We ran r2SCAN+rVV10 on wurtzite AlN alloyed with Zn and Mo at 12.5% and 4.17% of the cation sites, respectively (zero stress, one Al<sub>40</sub>Zn<sub>6</sub>Mo<sub>2</sub>N<sub>48</sub> special quasirandom structure (SQS)) and found that its effective coordination number of aluminum is 3.9, its mean bond distance of Al to its bonded neighbours is 1.886 Å, its effective coordination number of zinc is 3.9, its mean bond distance of Zn to its bonded neighbours is 2.020 Å, its effective coordination number of molybdenum is 3.9 and its mean bond distance of Mo to its bonded neighbours is 1.867 Å.
When layered hexagonal (held flat) Al0.67Sc0.33N with compensating vacancies on 2.08% of the cation sites and compensating vacancies on 2.08% of the N sites (stress-free, one quasi-random Al31Sc16N47 cell) is calculated with r2SCAN+rVV10, the effective coordination number of aluminum is 4.4, the mean bond distance of Al to its bonded neighbours is 1.962 Å, the effective coordination number of scandium is 4.7, the mean bond distance of Sc to its bonded neighbours is 2.109 Å, the effective coordination number of nitrogen is 4.4 and the mean bond distance of N to its bonded neighbours is 2.002 Å.
We ran r2SCAN+rVV10 on layered hexagonal phase of AlN with an indium cation fraction of 8.33%, constrained to stay flat (epitaxial constraint: wurtzite-phase (0001), biaxial strain -3%, single quasirandom configuration, Al<sub>44</sub>In<sub>4</sub>N<sub>48</sub>) and found that its effective coordination number of aluminum is 3.2, its mean bond distance of Al to its bonded neighbours is 1.768 Å, its effective coordination number of indium is 3.1, its mean bond distance of In to its bonded neighbours is 1.973 Å, its effective coordination number of nitrogen is 3.2 and its mean bond distance of N to its bonded neighbours is 1.777 Å.
When sphalerite-type AlN with Cr occupying 33.3% of the cation sublattice (zero stress, one Al<sub>32</sub>Cr<sub>16</sub>N<sub>48</sub> special quasirandom structure (SQS)) is calculated with r2SCAN+rVV10 (remark: an electronic state is unsure), the effective coordination number of aluminum is 4.0, the mean bond distance of Al to its bonded neighbours is 1.888 Å, the effective coordination number of chromium is 4.0, the mean bond distance of Cr to its bonded neighbours is 1.946 Å, the effective coordination number of nitrogen is 4.0 and the mean bond distance of N to its bonded neighbours is 1.905 Å.
When B-doped wurtzite AlN with B on 25% of cation sites (zero stress, one Al<sub>36</sub>B<sub>12</sub>N<sub>48</sub> special quasirandom structure (SQS)) is calculated with r2SCAN+rVV10, the effective coordination number of aluminum is 4.0, the mean bond distance of Al to its bonded neighbours is 1.872 Å, the effective coordination number of boron is 3.8, the mean bond distance of B to its bonded neighbours is 1.630 Å, the effective coordination number of nitrogen is 3.5 and the mean bond distance of N to its bonded neighbours is 1.771 Å.
We ran r2SCAN+rVV10 on Ga-doped wurtzite Al<sub>0.67</sub>Sc<sub>0.33</sub>N with Ga on 8.33% of cation sites ((0001) film, in-plane biaxial strain -3%, a single quasi-random Al<sub>28</sub>Sc<sub>16</sub>Ga<sub>4</sub>N<sub>48</sub> configuration) and found that its effective coordination number of aluminum is 4.0, its mean bond distance of Al to its bonded neighbours is 1.886 Å, its effective coordination number of scandium is 4.0, its mean bond distance of Sc to its bonded neighbours is 2.050 Å, its effective coordination number of gallium is 4.0 and its mean bond distance of Ga to its bonded neighbours is 1.938 Å.
When monoclinic (P21/c) Hf0.5Zr0.5O2 with Al on 6.25% of the cation sites and compensating vacancies on 1.56% of the O sites (clamped to the polar phase's (001) plane at +3% biaxial strain, in its own lowest orientation, one quasi-random Hf15Zr15Al2O63 cell) is calculated with r2SCAN+rVV10, the effective coordination number of aluminum is 5.0, the mean bond distance of Al to its bonded neighbours is 1.916 Å, the effective coordination number of hafnium is 6.5, the mean bond distance of Hf to its bonded neighbours is 2.125 Å, the effective coordination number of zirconium is 6.4 and the mean bond distance of Zr to its bonded neighbours is 2.133 Å.
When antipolar o-HfO<sub>2</sub> (Pbca) with 6.25% Al cation substitution compensated by 1.56% vacancies on the O sublattice (in-plane cell vectors of the polar phase's (001) plane scaled by -3% biaxial strain, own orientation of lowest energy, one special quasi-random Hf<sub>30</sub>Al<sub>2</sub>O<sub>63</sub> cell) is calculated with r2SCAN+rVV10, the effective coordination number of aluminum is 5.7, the mean bond distance of Al to its bonded neighbours is 1.957 Å, the effective coordination number of hafnium is 6.7, the mean bond distance of Hf to its bonded neighbours is 2.120 Å, the effective coordination number of oxygen is 3.4 and the mean bond distance of O to its bonded neighbours is 2.107 Å.
We ran r2SCAN+rVV10 on polar orthorhombic (Pca21) ZrO2 with Al on 6.25% of the cation sites, Sc on 6.25% of the cation sites and compensating vacancies on 3.12% of the O sites (stress-free, one quasi-random Zr28Al2Sc2O62 cell) (remark: a more distorted form of the stress-free polar phase is lower) and found that its effective coordination number of aluminum is 4.8, its mean bond distance of Al to its bonded neighbours is 1.882 Å, its effective coordination number of zirconium is 6.4, its mean bond distance of Zr to its bonded neighbours is 2.133 Å, its effective coordination number of scandium is 6.4 and its mean bond distance of Sc to its bonded neighbours is 2.137 Å.
When zinc blende Al0.67Sc0.33N with Y on 2.08% of the cation sites (stress-free, one quasi-random Al31Sc16YN48 cell) is calculated with r2SCAN+rVV10, the effective coordination number of aluminum is 4.0, the mean bond distance of Al to its bonded neighbours is 1.913 Å, the effective coordination number of scandium is 4.0, the mean bond distance of Sc to its bonded neighbours is 2.075 Å, the effective coordination number of yttrium is 4.0 and the mean bond distance of Y to its bonded neighbours is 2.191 Å.
We ran r2SCAN+rVV10 on zincblende Al<sub>0.75</sub>Sc<sub>0.25</sub>N with 4.17% of the cations replaced by Be and 4.17% of the anions by O (zero stress, one Al<sub>34</sub>Sc<sub>12</sub>Be<sub>2</sub>N<sub>46</sub>O<sub>2</sub> special quasirandom structure (SQS)) and found that its effective coordination number of aluminum is 4.0, its mean bond distance of Al to its bonded neighbours is 1.902 Å, its effective coordination number of scandium is 4.0, its mean bond distance of Sc to its bonded neighbours is 2.060 Å, its effective coordination number of beryllium is 3.0 and its mean bond distance of Be to its bonded neighbours is 1.737 Å.
We ran r2SCAN+rVV10 on tetragonal (P42/nmc) HfO2 with Al on 6.25% of the cation sites and Nb on 6.25% of the cation sites (clamped to the polar phase's (001) plane at +2% biaxial strain, in its own lowest orientation, one quasi-random Hf28Al2Nb2O64 cell) (remark: the tetragonal cell is distorted, and is tetragonal only on average) and found that its effective coordination number of aluminum is 4.0, its mean bond distance of Al to its bonded neighbours is 1.803 Å, its effective coordination number of hafnium is 6.1, its mean bond distance of Hf to its bonded neighbours is 2.112 Å, its effective coordination number of niobium is 5.5 and its mean bond distance of Nb to its bonded neighbours is 1.993 Å.